antiperovskite Ti$_{3}$AlN, +1.2% axial strain in the [001] direction by r2SCAN-L → uniaxial tensile stress (negative in compression) -0.466 GPa
Zn$_{2}$Sb$_{2}$O$_{7}$ (C2/m), -1.2% axial strain in the [001] direction by r2SCAN meta-GGA → uniaxial tensile stress (negative in compression) -0.345 GPa
Pd$_{2}$AlSn (P2$_{1}$/c), [001] axis strained by -2.4%, remaining dimensions unchanged by r2SCAN meta-GGA → uniaxial tensile stress (negative in compression) -4.941 GPa
PtSn4-type IrSn$_{4}$, -1% axial strain in the [001] direction by DFT (PBEsol) → uniaxial tensile stress (negative in compression) -1.360 GPa
CuZnO2 (P3m1), +2% uniaxial strain along [1-100] by DFT (PBEsol) (remark: doubtful) → uniaxial tensile stress (negative in compression) 1.979 GPa
FeCo$_{3}$Al$_{2}$ (P4/mmm), -0.5% axial strain in the [001] direction by DFT (PBEsol) → uniaxial tensile stress (negative in compression) -0.989 GPa
YbPt$_{5}$ (P6/mmm), [0001] axis strained by +2.4%, remaining dimensions unchanged by DFT (PBEsol) → uniaxial tensile stress (negative in compression) 9.225 GPa
ordered CuGa$_{0.5}$Al$_{0.5}$S$_{2}$ (I-4), +1.5% axial strain in the [110] direction by HSE06 hybrid DFT (remark: doubtful: the cell may not be fully relaxed) → uniaxial tensile stress (negative in compression) 1.579 GPa